Simulation summary

Al3 Cu2 Ni1 Sc1 Y2 (space group Amm2, #38), Au_Cu defect, 1 in 8
functional: PET-OMAD-S (machine-learned potential)
remark: doubtful: it relaxed to a cell whose proportions differ from the given one's by over 8%
energy of substitution: -1.13 eV